Sr₄Pt₂Au in R3̄m, (0001) slab, 8.5 Å thin film
functional: HSE
remark: doubtful: it includes the strain energy of another functional's geometry
γ_surf: 0.4 J m⁻²

BaPdZn₂ in R3m, (112̄0) slab, 4.4 Å thin film
functional: HSE
calculated band gap Eg: 0.0 eV

YNiSn in P6̄2m, (101̄0) slab, 18.7 Å thin film
functional: LDA
calculated band gap Eg: 0.0 eV

Ti2TaAl9 in C2/m, (100) surface, 6.8 Å film
functional: GGA-PBEsol
calculated band gap Eg: 0.0 eV

Ti₂CrCo in P4/mmm
functional: HSE
calculated band gap Eg: 0.0 eV

Rh₂Ga₂Ge in P3̄m1, neutral interstitial H, 30-atom supercell
functional: HISS
density of states within about 0.4 eV of the Fermi energy: 0.298 states/eV per atom

Mo₃VS₄Se₄ in Imm2, substitutional W impurity at the Mo site (next to 4 S and 2 Se), 1 in every 6 substituted
functional: r²SCAN
remark: doubtful: it includes the strain energy of another functional's geometry
substitution energy: 0.3 eV

In₄SeS₃ in P1
functional: r²SCAN+D3(BJ)
average bond length from S to its 3 closest atoms: 2.565 angstrom

K₂LiBO₃ in C2, substitutional Hg impurity at the B site, 1 in every 4 substituted
functional: DD-r²SCANH
calculated occupied-unoccupied gap: 4.936 eV
total magnetic moment per cell: 1 μ_B
maximum atom-resolved spin moment: 0.758 μ_B

CaZn₁₁ in I4₁/amd, substitutional Ag impurity at the Zn site (site 1 of 3), 1 in every 22 substituted
functional: r²SCAN+D4
substitution energy: -0.2 eV

RbMgRhCl6 in P312, (11-20) surface, 9.4 Å film
functional: GGA-PBEsol
VBM depth below vacuum: 6.5 eV

Sc2CoSi2 in C2/m, (010) surface, 5.9 Å film
functional: r²SCAN
γ_surf: 2.1 J m⁻²